{"compound": "ordered InP₀.₈₇₅As₀.₁₂₅", "space_group": "Fmm2", "method": "mBJ", "conduction-band effective mass [m0]": 0.11}
{"compound": "Ba1 La2 O5 Pd1", "space_group": "P4/mbm", "method": "AM05", "remark": "doubtful", "conduction-band effective mass [m0]": 3.49}
{"compound": "Pb4SSe2Te", "space_group": "C2/m", "method": "DFT (PBEsol)", "remark": "doubtful", "conduction-band effective mass [m0]": 0.11}
{"compound": "C₁₆H₄F₆P₂Se₂", "space_group": "P1̄", "method": "GLLB-SC", "conduction-band effective mass [m0]": 4.79}
{"compound": "Pb4 Se1 Te4 Zn1", "space_group": "Imm2", "method": "vdW-DF2", "conduction-band effective mass [m0]": 0.68}
{"compound": "Ba2SrTi3O9", "space_group": "Amm2", "system": "-4.5% biaxial strain in the (010) plane", "method": "r2SCAN meta-GGA", "conduction-band effective mass [m0]": 0.77}
{"compound": "Sr2Bi2O7", "space_group": "C2/m", "system": "on the lattice of Ba2Bi2O7", "method": "r2SCAN meta-GGA", "conduction-band effective mass [m0]": 0.50}
{"compound": "C₆H₂I₂N₂O", "space_group": "P2₁2₁2₁", "method": "r2SCAN+rVV10", "remark": "doubtful: the result may have an error that comes from the set-up or the analysis", "conduction-band effective mass [m0]": 6.25}
{"compound": "rhombohedral UCdO₄", "system": "+1.5% (0001) biaxial strain", "method": "r2SCAN+SOC", "remark": "doubtful", "conduction-band effective mass [m0]": 4.89}
{"compound": "Al1 Cs2 H5", "space_group": "P4/mmm", "method": "DFT-LDA", "conduction-band effective mass [m0]": 0.51}
{"compound": "Br1 Cl3 Cs2 Sn1", "space_group": "I4mm", "method": "DFT-LDA", "conduction-band effective mass [m0]": 0.20}
{"compound": "Cd2 Hg1 Mg3 Se6", "space_group": "P3m1", "system": "P = 8 GPa", "method": "r2SCAN meta-GGA", "conduction-band effective mass [m0]": 0.15}
{"compound": "Sc2VPO8", "space_group": "I-4m2", "method": "HSE06 hybrid DFT", "conduction-band effective mass [m0]": 1.53}
{"compound": "Hf2 In4 O12 Sn1", "space_group": "P1", "method": "DFT (PBEsol)", "conduction-band effective mass [m0]": 0.26}
{"compound": "Bi1 Ca2 Nb1 O6", "space_group": "C2/m", "system": "-2% [010] uniaxial strain", "method": "DFT (PBEsol)", "remark": "doubtful", "conduction-band effective mass [m0]": 0.47}
{"compound": "Ga1 Mg2 O6 V1", "space_group": "R3", "method": "DFT (PBEsol)", "conduction-band effective mass [m0]": 1.23}
{"compound": "Rb2LaYO4", "space_group": "P2/m", "method": "mBJ", "remark": "doubtful", "conduction-band effective mass [m0]": 3.56}
{"compound": "Al1 O6 Ta1 Ti1", "space_group": "P4₂nm", "method": "DFT (PBEsol)", "conduction-band effective mass [m0]": 1.25}
{"compound": "C₅H₆N₂O₅", "space_group": "P1̄", "system": "P = 2 GPa", "method": "DFT-LDA", "remark": "doubtful", "conduction-band effective mass [m0]": 3.40}
{"compound": "PSeF3", "space_group": "Pmn21", "system": "at 8 GPa", "method": "AK13", "conduction-band effective mass [m0]": 2.44}
{"compound": "Al1 Cu1 Te4 Zn2", "space_group": "Aem2", "method": "r2SCAN meta-GGA", "remark": "doubtful", "conduction-band effective mass [m0]": 0.14}
{"compound": "Ba2 Ge1 S2 Se2", "space_group": "P2₁/m", "method": "GLLB-SC", "conduction-band effective mass [m0]": 0.70}
{"compound": "MgPb4Se4Te", "space_group": "I4mm", "method": "DFT (PBEsol)", "conduction-band effective mass [m0]": 0.19}
{"compound": "Cd3 Pb1 S4", "space_group": "Pm", "system": "+0.75% (001) biaxial strain", "method": "DFT (PBEsol)", "conduction-band effective mass [m0]": 0.28}
{"compound": "Mg4Zn3O7", "space_group": "R-3m", "system": "at 4 GPa", "method": "r2SCAN meta-GGA", "conduction-band effective mass [m0]": 0.37}
{"compound": "calcium thioaluminate", "space_group": "I422", "system": "-0.8% [100] uniaxial strain", "method": "DFT-LDA", "conduction-band effective mass [m0]": 0.47}
{"compound": "BaHfAs2O8", "space_group": "C2/m", "method": "r2SCAN meta-GGA", "remark": "doubtful: two programs disagree under PBEsol", "conduction-band effective mass [m0]": 0.50}
{"compound": "ordered SnS₁.₅Se₀.₅", "space_group": "P1̄", "method": "DFT-LDA", "remark": "doubtful", "conduction-band effective mass [m0]": 0.36}
{"compound": "ordered Ga₀.₅Al₀.₅Sb", "space_group": "P3m1", "method": "r2SCAN+SOC", "conduction-band effective mass [m0]": 0.10}
{"compound": "As4 Be1 Mg1 Si2", "space_group": "I4̄", "method": "DFT (PBEsol)", "conduction-band effective mass [m0]": 0.43}
{"compound": "C₆H₁₂O₆Re₂S₂", "space_group": "P1̄", "system": "P = 8 GPa", "method": "HSE06 hybrid DFT", "conduction-band effective mass [m0]": 2.04}
{"compound": "B2 Ga1 La1 O6", "space_group": "R3̄", "method": "HSE06 hybrid DFT", "conduction-band effective mass [m0]": 1.69}